Calculated properties

With dielectric-dependent r²SCAN hybrid on r²SCAN geometries, we obtain for V on Si's site at the C core of the Frank partial of vacancy type in SiC [P63mc] (4H polytype, Burgers vector 1/4[0001], line along ⟨11-20⟩, fault plane (0001), lowest core structure found, one defect per 12.3 Å of line) (remark: the same calculation in r2SCAN missed its lab check in Si) a defect–dislocation binding energy for q = 0, positive for attraction of 1.77 eV.
With HSE06 on r²SCAN geometries, we obtain for interstitial Be at the full screw dislocation core in Si (silicon) [Fd3̄m] (Burgers vector 1/2⟨110⟩, line along ⟨110⟩, core structure: glide set, reconstructed with a double period, one defect per 15.4 Å of line) (remark: the same calculation in r2SCAN missed its lab check; the clean core has a lower form, which was corrected for) a defect–dislocation interaction energy, attraction counted as positive, Fermi energy 0.22 eV above the valence band edge of 0.63 eV and a defect–dislocation interaction energy, attraction counted as positive, Fermi energy 0.95 eV above the valence band edge of 1.30 eV.